At the r2SCAN level, orthorhombic Mg5Ir2Cu (Pbam) shows a bare conduction-electron plasma energy Ep of 3.78 eV, a smallest eigenvalue of the unscreened plasma frequency tensor of 3.42 eV, a lowest plasmon frequency of 14.93 eV, a negative of the ratio of the real to the imaginary part of the permittivity at 633 nm of 0.56, a solar absorptance αs (opaque) of 32 % and a light transmittance τv of a 10 nm layer of 30 %.